At the HSE level, indium-site niobium in zinc-blende InP (charge-neutral, N↑ − N↓ = 2) (remark: from a small supercell, whose images affect the defect strongly) shows a Nb self-force constant (same in all directions) of 13.3 eV/Å². At the GGA-PBEsol level, Nb on Si's site in zinc-blende GeSi (F-43m) (ordered model, charge -1, 2 unpaired electrons) (remark: from a small supercell, whose images affect the defect strongly) shows a Nb self-force constant (same in all directions) of 13.5 eV/Å². At the GGA-PBEsol level, Nb on Ga's site in ZnInGaO4 (R3m) (ordered model, charge +2) (remark: its small supercell probably lowers the symmetry) shows an on-site force constant of Nb along the softest direction of 27.4 eV/Å², an intermediate principal on-site spring constant k_mid of niobium of 40.4 eV/Å² and an on-site force constant of Nb along the stiffest direction of 40.5 eV/Å². At the GGA-PBEsol level, Nb on Ga's site in wurtzite GaN (P63mc) (charge +2) (remark: from a small supercell, whose images affect the defect strongly) shows an on-site force constant of Nb along the softest direction of 30.9 eV/Å², an intermediate principal on-site spring constant k_mid of niobium of 34.9 eV/Å² and an on-site force constant of Nb along the stiffest direction of 34.9 eV/Å².